First-principles data

r2SCAN meta-GGA run on monoclinic Ba4Tl3InBi3As (space group Cm, No. 8) finished: hole mass (harmonic mean over directions) = 0.486 m_e, shear modulus (Hill average) = 15.65 GPa, Young's modulus (Hill average) = 39.76 GPa, highest zone-centre vibration of the computed cell = 131.6 cm⁻¹, energy of mixing from Ba4Tl3InAs4 and Ba4Tl3InBi4 in the Cm structure = 10.48 meV/atom, Poisson's ratio (Hill average) = 0.270
DFT (PBEsol) run on Sn5SiO12 (space group Cm) finished: hole mass (harmonic mean over directions) = 4.439 m_e, highest zone-centre vibration of the computed cell = 1040 cm⁻¹
MGGAC run on Cs3SbF6 (space group R3) (remark: doubtful) finished: hole mass (harmonic mean over directions) = 5.075 m_e
HSE06+D3(BJ) run on monoclinic AlSiS3 (space group C2/m, No. 12) finished: hole mass (harmonic mean over directions) = 0.733 m_e, shear modulus (Hill average) = 21.35 GPa, Young's modulus (Hill average) = 52.54 GPa, highest zone-centre vibration of the computed cell = 600.2 cm⁻¹, Poisson's ratio (Hill average) = 0.230
PBEsol+D3(BJ) run on tetragonal ordered AlP0.8Sb0.2 (space group I-4m2, No. 119) finished: hole mass (harmonic mean over directions) = 0.369 m_e
DFT (PBEsol) run on Ca6HfSe7S (space group I4mm) finished: hole mass (harmonic mean over directions) = 0.470 m_e, shear modulus (Hill average) = 30.84 GPa, Young's modulus (Hill average) = 75.79 GPa, highest zone-centre vibration of the computed cell = 268.2 cm⁻¹, energy of mixing from Ca6HfS8 and Ca6HfSe8 in the Fm-3m structure = 3.048 meV/atom, Poisson's ratio (Hill average) = 0.229
DFT (PBEsol) run on rhombohedral Ag2SrCdCl6 (silver strontium cadmium chloride) (space group R3, No. 146) (remark: doubtful) finished: hole mass (harmonic mean over directions) = 1.562 m_e
DFT-LDA run on rhombohedral ordered Ba0.5Sr0.5SO3 (space group R-3, No. 148) finished: hole mass (harmonic mean over directions) = 4.913 m_e
r2SCAN meta-GGA run on Mg5S2Te3 (space group I-4m2) (remark: doubtful) finished: hole mass (harmonic mean over directions) = 0.617 m_e
DFT (PBEsol) run on tetragonal KBO2 (space group I-42d, No. 122) finished: hole mass (harmonic mean over directions) = 1.514 m_e, shear modulus (Hill average) = 61.52 GPa, Young's modulus (Hill average) = 162.8 GPa, elastic constant C11 = 309.3 GPa, elastic constant C12 = 67.98 GPa
TASK run on AgAsF4 (space group P4/mmm) (remark: doubtful) finished: hole mass (harmonic mean over directions) = 7.472 m_e
r2SCAN meta-GGA run on rhombohedral In6AlSb7 (indium aluminum antimonide) (space group R3m, No. 160) (remark: doubtful: the gap is so narrow that the bands may be inverted) finished: hole mass (harmonic mean over directions) = 0.045 m_e
SCAN+rVV10 run on Al2Ge4O11 (space group P-1) finished: hole mass (harmonic mean over directions) = 3.289 m_e
r2SCAN+D3(BJ) run on Mg2AgAlS4 (space group I-42m) finished: hole mass (harmonic mean over directions) = 1.731 m_e
r2SCAN+rVV10 run on rhombohedral BSeF (space group R3m, No. 160) (remark: doubtful) finished: hole mass (harmonic mean over directions) = 0.324 m_e
DFT (PBEsol) run on tetragonal SrAcGaO4 (strontium actinium gallium oxide) (space group I4mm, No. 107) finished: hole mass (harmonic mean over directions) = 1.872 m_e, shear modulus (Hill average) = 67.09 GPa, Young's modulus (Hill average) = 174.5 GPa, elastic constant C11 = 232.2 GPa, elastic constant C12 = 85.61 GPa
MGGAC run on rhombohedral ordered ZrPtGe0.5Sn0.5 (space group R3m, No. 160) finished: hole mass (harmonic mean over directions) = 0.441 m_e
DFT (PBEsol) run on rhombohedral CdB2GeO6 (space group R-3, No. 148) (remark: doubtful) finished: hole mass (harmonic mean over directions) = 1.647 m_e
r2SCAN+D4 run on monoclinic ordered Mg0.5Zn0.5Te0.25S0.75 (space group Cm, No. 8) (remark: doubtful) finished: hole mass (harmonic mean over directions) = 0.477 m_e
mBJ run on trigonal ordered ZnS0.25Se0.5Te0.25 (space group P3m1, No. 156) finished: hole mass (harmonic mean over directions) = 0.401 m_e
HSE06 hybrid DFT run on orthorhombic Cu2CdGeS2Te2 (space group Fmm2, No. 42) finished: hole mass (harmonic mean over directions) = 0.297 m_e
r2SCAN meta-GGA run on orthorhombic Ca2GeO4 (space group Fddd, No. 70) finished: hole mass (harmonic mean over directions) = 1.617 m_e
r2SCAN meta-GGA run on monoclinic In2AlP2Sb (space group Cm, No. 8) (remark: doubtful) finished: hole mass (harmonic mean over directions) = 0.408 m_e
DFT-LDA run on trigonal HgAlSI (space group P3m1, No. 156) finished: hole mass (harmonic mean over directions) = 0.490 m_e, shear modulus (Hill average) = 14.20 GPa, Young's modulus (Hill average) = 36.43 GPa, elastic constant C11 = 74.87 GPa, elastic constant C12 = 22.11 GPa